| crystal | space group | case | observed | method | calculated band gap [eV] |
|---|---|---|---|---|---|
| Cs2TlGaCl6 | Fm-3m | - | - | DSH | 4.6 |
| HfNbMoN3 | No. 149 | - | - | HISS | 0.0 |
| ordered Si0.5Ge1.5N2O | No. 1 | - | - | hybrid DFT (HSE06) | 4.7 |
| ordered Al1.5In0.5SiS | No. 5 | - | - | mBEEF | 1.7 |
| 1T-hafnium diselenide | - | [11-20] axis strained by -2.4%, remaining dimensions unchanged | unstrained HfSe2 (P-3m1): band gap = 1.13 eV | PBE0 | 1.7 |
| CsAcTe2 | P63/mmc | - | - | PBEsol+SOC | 1.6 |
| RbLiZnS2 | No. 15 | - | - | DD-r²SCANH+SOC | 4.8 |
| Y3GaSe2 | No. 71 | - | - | optB88-vdW | 0.0 |